First-principles data

WRuO$_{4}$ (P-42$_{1}$m, #113), phosphorus substituting for oxygen (next to 2 Ru and 1 W), on 1 of 16 sublattice sites
functional: GGA-PBEsol
ΔE$_{sub}$: 3.97 eV

fluorite-type AuGa$_{2}$, neutral vacancy on the gold sublattice, in the gallium-rich limit, using a cell of 24 atoms
functional: PET-MAD-S 1.6 (machine-learned potential)
ΔE$_{f}$: 0.97 eV

Sb$_{4}$SSe$_{2}$Te$_{3}$, neutral vacancy on the selenium sublattice (3-fold site) in a sheet, 20-atom cell, chemical potentials of the pure elements
functional: SCAN
remark: doubtful: it includes the strain energy of another functional's geometry
ΔE$_{f}$: 1.47 eV

FeCoNiAl(1 1 0) slab (P4mm, #99), thickness t = 8.1 Å
functional: GGA-PBE
magnetization M: 1.07 μ_B/atom